DFT results

a-GaZnO (Ga:Zn = 1:5), O vacancy (charge +1; the missing O was bonded to 1 Ga and 2 Zn; nearest metals Zn at 1.5 Å, Zn at 1.8 Å, Ga at 2.9 Å, Zn at 3.0 Å and Zn at 3.5 Å)
functional: DFT-HSE06
remark: not checked against measurements; a learned potential made the glass; it may ionize in a larger cell
energy with respect to the mean of the two adjacent charge states (positive means this state is never stable): 0.54 eV

amorphous InGaZnO4, O vacancy holding one H (charge 0; as H on metal; the missing O was bonded to 3 In and 1 Zn; nearest metals In at 2.1 Å, Zn at 2.3 Å, In at 2.5 Å, In at 2.8 Å and Ga at 3.0 Å)
functional: DFT-HSE06
remark: not checked against measurements; a learned potential made the glass
energy with respect to the mean of the two adjacent charge states (positive means this state is never stable): 1.32 eV

amorphous In-Ga-Zn oxide (In:Ga:Zn = 5:1:3), O vacancy holding one H (charge 0; as H on metal; the missing O was bonded to 2 In, 1 Ga and 1 Zn; nearest metals Ga at 2.0 Å, In at 2.1 Å, In at 2.2 Å, Zn at 2.4 Å and In at 3.4 Å)
functional: DFT-HSE06
remark: not checked against measurements; a learned potential made the glass
energy with respect to the mean of the two adjacent charge states (positive means this state is never stable): 1.33 eV

a-InZnO (In:Zn = 2:1), O vacancy holding two H (charge +1; as two H on metals; the missing O was bonded to 3 In and 1 Zn; nearest metals In at 2.2 Å, In at 2.2 Å, In at 2.5 Å, Zn at 2.6 Å and In at 3.3 Å)
functional: DFT-HSE06
remark: not checked against measurements; a learned potential made the glass; the structure isn't a minimum in HSE06
energy with respect to the mean of the two adjacent charge states (positive means this state is never stable): 2.31 eV

a-InGaO (In:Ga = 1:1), O vacancy (charge +1; the missing O was bonded to 1 In and 2 Ga; nearest metals Ga at 1.7 Å, Ga at 1.8 Å, In at 2.5 Å, In at 3.5 Å and In at 3.8 Å)
functional: DFT-HSE06
remark: not checked against measurements; a learned potential made the glass
energy with respect to the mean of the two adjacent charge states (positive means this state is never stable): 1.82 eV

a-In–Ga–Zn–O with cation ratio In:Ga:Zn = 2:3:1, O vacancy (charge +1; the missing O was bonded to 1 In and 2 Ga; nearest metals Ga at 1.8 Å, In at 1.9 Å, Ga at 2.8 Å, Ga at 3.2 Å and Ga at 3.6 Å)
functional: DFT-HSE06
remark: not checked against measurements; a learned potential made the glass
energy with respect to the mean of the two adjacent charge states (positive means this state is never stable): 0.51 eV

amorphous In-Ga-Zn oxide (In:Ga:Zn = 1:4:1), O vacancy (charge +1; the missing O was bonded to 1 In and 2 Ga; nearest metals In at 1.4 Å, Ga at 1.8 Å, Ga at 3.2 Å, Ga at 3.3 Å and Ga at 3.4 Å)
functional: DFT-HSE06
remark: not checked against measurements; a learned potential made the glass
energy with respect to the mean of the two adjacent charge states (positive means this state is never stable): 1.29 eV

a-InZnO (In:Zn = 1:2), O vacancy (charge +1; the missing O was bonded to 2 In and 2 Zn; nearest metals Zn at 2.1 Å, Zn at 2.2 Å, In at 2.3 Å, In at 2.6 Å and Zn at 3.3 Å)
functional: DFT-HSE06
remark: not checked against measurements; a learned potential made the glass; it may ionize in a larger cell
energy with respect to the mean of the two adjacent charge states (positive means this state is never stable): 1.25 eV

amorphous Ga2O3, O vacancy (charge +1; the missing O was bonded to 2 Ga; nearest metals Ga at 1.8 Å, Ga at 1.9 Å, Ga at 2.6 Å, Ga at 3.6 Å and Ga at 3.6 Å)
functional: DFT-HSE06
remark: not checked against measurements; a learned potential made the glass; the structure isn't a minimum in HSE06
energy with respect to the mean of the two adjacent charge states (positive means this state is never stable): 1.33 eV

a-GaZnO (Ga:Zn = 2:1), O vacancy holding one H (charge 0; as H on metal; the missing O was bonded to 3 Ga; nearest metals Ga at 1.7 Å, Ga at 1.9 Å, Ga at 2.2 Å, Zn at 3.1 Å and Ga at 3.1 Å)
functional: DFT-HSE06
remark: not checked against measurements; a learned potential made the glass
energy with respect to the mean of the two adjacent charge states (positive means this state is never stable): 0.75 eV

a-In–Ga–Zn–O with cation ratio In:Ga:Zn = 1:2:1, O vacancy (charge +1; the missing O was bonded to 2 Ga and 1 Zn; nearest metals Zn at 1.8 Å, Ga at 1.9 Å, Ga at 2.3 Å, Ga at 2.9 Å and Ga at 3.6 Å)
functional: DFT-HSE06
remark: not checked against measurements; a learned potential made the glass
energy with respect to the mean of the two adjacent charge states (positive means this state is never stable): 0.42 eV

a-InGaO (In:Ga = 1:5), O vacancy holding one H (charge 0; as H on metal; the missing O was bonded to 3 Ga; nearest metals Ga at 1.6 Å, Ga at 1.9 Å, Ga at 2.3 Å, Ga at 3.4 Å and Ga at 3.6 Å)
functional: DFT-HSE06
remark: not checked against measurements; a learned potential made the glass
energy with respect to the mean of the two adjacent charge states (positive means this state is never stable): 0.99 eV